Simulation summary

Cd2SbNbAs4 [Pmm2, no. 25]
functional: r2SCAN
theoretical density: 5.415 g/cc
mean nearest-neighbor separation: 2.566 Å
length of lattice vector a: 4.255 Å
unit-cell parameter b: 8.827 Å
unit-cell parameter c: 6.035 Å
mean Nb-site bond distance (CN = 4): 2.470 Å

GaSnSbS4 [I-4m2, no. 119]
functional: PBEsol
theoretical density: 4.782 g/cc
mean nearest-neighbor separation: 2.567 Å
length of lattice vector a: 5.400 Å
unit-cell parameter c: 10.44 Å
mean Ga-site bond distance (CN = 6): 2.617 Å